formula & system & functional & remark & result \\
\hline
amorphous In-Ga-Zn oxide (In:Ga:Zn = 1:2:1) & Zn atom (neighbours O at 1.92, 2.01, 2.05 and 2.14 Å; nearest metal Ga at 2.82 Å; 1.84 Å from the defect) at an O vacancy (charge +1; the missing O was bonded to 1 In and 2 Zn; nearest metals Zn at 1.8 Å, In at 1.8 Å, Zn at 1.9 Å, Ga at 3.5 Å and Ga at 3.7 Å) & LAK on r2SCAN geometries & a learned potential made the glass; this form is never the stable one in HSE06 & local s spin magnetization inside the PAW sphere 0.010 electrons; p-projected spin density integrated over the atomic PAW sphere 0.010 electrons; d-projected spin population within the atomic PAW sphere 0.012 electrons \\
a-InGaZnO (In:Ga:Zn = 1:1:4) & O atom (neighbours Zn at 1.91 Å (which has 4 O), Zn at 1.94 Å (4 O), Zn at 1.95 Å (3 O), Zn at 2.09 Å (4 O); 3.51 Å from the defect) at an O vacancy (charge +1; the missing O was bonded to 4 Zn; nearest metals Zn at 1.9 Å, Zn at 2.1 Å, Zn at 2.3 Å, Zn at 3.1 Å and In at 3.5 Å) & LAK on r2SCAN geometries & a learned potential made the glass; this form is never the stable one in HSE06 & local s spin magnetization inside the PAW sphere 0.003 electrons; p-projected spin density integrated over the atomic PAW sphere 0.040 electrons \\
amorphous InGaZnO4 of low density (5.53 g/cm³) & In atom (neighbours O at 2.09, 2.13, 2.18, 2.21, 2.26 and 2.34 Å; nearest metal Zn at 2.93 Å; 5.14 Å from the defect) at an O vacancy (charge +1; the missing O was bonded to 2 In and 1 Ga; nearest metals Ga at 1.3 Å, In at 1.9 Å, In at 2.7 Å, Ga at 3.3 Å and Zn at 3.6 Å) & HSE06 on r2SCAN geometries & a learned potential made the glass; this form is never the stable one in HSE06 & local s spin magnetization inside the PAW sphere 0.002 electrons; p-projected spin density integrated over the atomic PAW sphere 0.001 electrons; d-projected spin population within the atomic PAW sphere 0.001 electrons \\
a-InGaZnO (In:Ga:Zn = 1:3:2) & In atom (neighbours O at 2.05, 2.12, 2.13, 2.17 and 2.29 Å; nearest metal Ga at 3.06 Å; 5.7 Å from the defect) at an O vacancy (charge +1; the missing O was bonded to 2 Ga and 2 Zn; nearest metals Zn at 1.4 Å, Ga at 1.8 Å, Zn at 2.3 Å, Ga at 2.3 Å and Ga at 3.4 Å) & r²SCAN & a learned potential made the glass; this form is never the stable one in HSE06 & local s spin magnetization inside the PAW sphere 0.001 electrons; p-projected spin density integrated over the atomic PAW sphere 0.000 electrons; d-projected spin population within the atomic PAW sphere 0.000 electrons \\
amorphous In-Zn oxide (In:Zn = 5:1) & In atom (neighbours O at 2.12, 2.15, 2.16, 2.20, 2.25 and 2.49 Å; nearest metal Zn at 3.04 Å; 5.0 Å from the defect) at an O vacancy (charge +1; the missing O was bonded to 3 In; nearest metals In at 2.1 Å, In at 2.5 Å, In at 2.6 Å, In at 3.1 Å and In at 3.3 Å) & HSE06 on r2SCAN geometries & a learned potential made the glass; it may ionize in a larger cell; this form is never the stable one in HSE06 & local s spin magnetization inside the PAW sphere 0.004 electrons; p-projected spin density integrated over the atomic PAW sphere 0.000 electrons; d-projected spin population within the atomic PAW sphere 0.000 electrons \\
a-InGaZnO (In:Ga:Zn = 3:2:1) & H atom (neighbours In at 2.45 Å (which has 4 O); nearest O at 2.40 and 2.61 Å; H at 0.766 Å) at an O vacancy holding two H (charge +1; as H2; the missing O was bonded to 2 In, 1 Ga and 1 Zn; nearest metals Ga at 2.0 Å, Zn at 2.6 Å, In at 2.8 Å, In at 3.1 Å and In at 3.6 Å) & r²SCAN & a learned potential made the glass; it may ionize in a larger cell; this form is never the stable one in HSE06 & local s spin magnetization inside the PAW sphere 0.033 electrons \\
amorphous In-Zn oxide (In:Zn = 1:2) & H atom (neighbours Zn at 1.64 Å (which has 3 O), In at 2.10 Å (4 O); nearest O at 2.50 and 2.54 Å) with the most spin in its sphere at an O vacancy holding two H (charge +1; as two H on metals; the missing O was bonded to 1 In and 3 Zn; nearest metals Zn at 1.7 Å, In at 1.9 Å, Zn at 2.2 Å, Zn at 2.7 Å and In at 3.2 Å) & LAK on r2SCAN geometries & a learned potential made the glass; this form is never the stable one in HSE06 & local s spin magnetization inside the PAW sphere 0.129 electrons \\
amorphous gallium zinc oxide with an atomic Ga:Zn ratio of 1:5 & Zn atom (neighbours O at 1.95, 1.96, 1.98 and 2.12 Å; nearest metal Zn at 2.75 Å; 2.27 Å from the defect) at an O vacancy (charge +1; the missing O was bonded to 1 Ga and 3 Zn; nearest metals Ga at 1.8 Å, Zn at 2.3 Å, Zn at 2.3 Å, Zn at 2.4 Å and Zn at 3.5 Å) & r²SCAN & a learned potential made the glass; this form is never the stable one in HSE06 & local s spin magnetization inside the PAW sphere -0.001 electrons; p-projected spin density integrated over the atomic PAW sphere 0.001 electrons; d-projected spin population within the atomic PAW sphere 0.008 electrons \\
amorphous In-Ga-Zn oxide (In:Ga:Zn = 1:1:2) & In atom (neighbours O at 2.06, 2.07, 2.07 and 2.07 Å; nearest metal Zn at 3.12 Å; 2.58 Å from the defect) at an O vacancy (charge +1; the missing O was bonded to 2 In and 1 Ga; nearest metals In at 2.1 Å, Ga at 2.5 Å, In at 2.6 Å, Zn at 3.1 Å and In at 4.0 Å) & HSE06 on r2SCAN geometries & a learned potential made the glass; this form is never the stable one in HSE06 & local s spin magnetization inside the PAW sphere 0.007 electrons; p-projected spin density integrated over the atomic PAW sphere 0.007 electrons; d-projected spin population within the atomic PAW sphere 0.007 electrons \\
a-InGaZnO (In:Ga:Zn = 2:1:3) & Zn atom (neighbours O at 2.01, 2.01, 2.05 and 2.07 Å; H at 1.69 Å; nearest metal Ga at 2.86 Å; 1.69 Å from the defect) at interstitial H (charge 0; as H on metal; nearest metals Zn at 1.7 Å, Zn at 1.7 Å, Zn at 2.6 Å, Zn at 2.8 Å and Zn at 3.1 Å) & HSE06 on r2SCAN geometries & a learned potential made the glass; this form is never the stable one in HSE06 & local s spin magnetization inside the PAW sphere -0.012 electrons; p-projected spin density integrated over the atomic PAW sphere -0.007 electrons; d-projected spin population within the atomic PAW sphere 0.083 electrons \\
a-InGaZnO (In:Ga:Zn = 5:1:3) & Zn atom (neighbours O at 1.89, 2.03 and 2.24 Å; nearest metal Zn at 2.93 Å; 1.79 Å from the defect) with the most spin in its sphere at an O vacancy (charge +1; the missing O was bonded to 3 In and 1 Zn; nearest metals Zn at 1.8 Å, In at 2.2 Å, In at 2.3 Å, In at 2.5 Å and In at 3.6 Å) & r²SCAN & a learned potential made the glass; it may ionize in a larger cell; this form is never the stable one in HSE06 & local s spin magnetization inside the PAW sphere 0.084 electrons; p-projected spin density integrated over the atomic PAW sphere 0.050 electrons; d-projected spin population within the atomic PAW sphere -0.002 electrons \\
amorphous In-Ga-Zn oxide (In:Ga:Zn = 1:4:1) & Ga atom (neighbours O at 1.82, 1.87 and 1.89 Å; nearest metal Ga at 2.97 Å; 1.66 Å from the defect) with the most spin in its sphere at an O vacancy (charge +1; the missing O was bonded to 3 Ga and 1 Zn; nearest metals Ga at 1.7 Å, Ga at 2.0 Å, Ga at 2.4 Å, Zn at 2.6 Å and Ga at 3.6 Å) & r²SCAN & a learned potential made the glass; this form is never the stable one in HSE06 & local s spin magnetization inside the PAW sphere 0.092 electrons; p-projected spin density integrated over the atomic PAW sphere 0.101 electrons; d-projected spin population within the atomic PAW sphere 0.011 electrons \\